| Formula | Space group | Theory | R(450 nm) [%] | R(550 nm) [%] | R(633 nm) [%] | R(650 nm) [%] |
|---|---|---|---|---|---|---|
| IrNbRhTi | I-4m2, No. 119 | DFT-r2SCAN | 58 | 58 | 56 | 56 |
| GaInPt | P-62m, No. 189 | DFT-r2SCAN | 52 | 72 | 75 | 75 |
| Ag3AuBa2In4 | P-4m2, No. 115 | DFT-r2SCAN | 53 | 67 | 71 | 71 |
| B2Ir2RhY | Cmmm, No. 65 | DFT-r2SCAN | 48 | 54 | 58 | 59 |
| ScHf2Rh5 | Pbam | DFT-r2SCAN | 47 | 52 | 54 | 53 |
| Ga6In | P4/nbm, No. 125 | DFT-r2SCAN | 86 | 86 | 86 | 85 |
| Al5Ni2Ti4 | P2/m, No. 10 | DFT-r2SCAN | 53 | 56 | 58 | 58 |
| Ir4La2ScSi3 | P-4m2, No. 115 | DFT-r2SCAN | 46 | 42 | 40 | 40 |